formula & symmetry & system & method & result & expt. \\
\hline
monoclinic magnesium tin zinc oxide MgSnZnO$_{3}$ & Cm & pressure: 8 GPa & DFT (PBEsol) & a 11.29 Å; length of lattice vector b 3.168 Å; cell length c 4.754 Å; crystal density 5.496 g cm⁻³; ⟨d$_{NN}$⟩ 1.987 Å; mean Sn-site bond distance (CN = 4) 2.274 Å & - \\
hexagonal SiP$_{2}$O$_{7}$ & P6$_{3}$/m & +2% biaxial strain parallel to (0001) & DFT (PBEsol) & a 4.834 Å; cell length c 11.99 Å; crystal density 2.766 g cm⁻³; ⟨d$_{NN}$⟩ 1.552 Å; shortest center-to-vertex distance in the O coordination polyhedron 1.522 Å; longest O bond length in the first coordination shell 1.569 Å & unstrained SiP2O7 (AIII, monoclinic, P21/c): density = 3.046 g/cm³ (single crystal, X-ray density, X-ray diffraction) \\
trigonal ordered Mg$_{0.375}$Cd$_{0.625}$ & P3m1 & ε_[1$\bar{1}$00] = +3%, uniaxial & DFT (PBEsol) & a 3.213 Å; cell length c 19.33 Å; crystal density 6.201 g cm⁻³; ⟨d$_{NN}$⟩ 3.010 Å; shortest center-to-vertex distance in the Cd coordination polyhedron 3.005 Å; longest Cd bond length in the first coordination shell 3.213 Å & - \\
tetragonal tin bismuth telluride SnBi$_{2}$Te$_{4}$ & I$\bar{4}$m2 & pressure: 2 GPa & DFT (PBE) & a 6.229 Å; cell length c 12.33 Å; crystal density 7.270 g cm⁻³; ⟨d$_{NN}$⟩ 3.093 Å; shortest center-to-vertex distance in the Bi coordination polyhedron 3.093 Å; longest Bi bond length in the first coordination shell 3.151 Å & SnBi2Te4 (trigonal, R-3m) at ambient pressure: density = 7.49 g/cm³ (calculated from lattice parameters) \\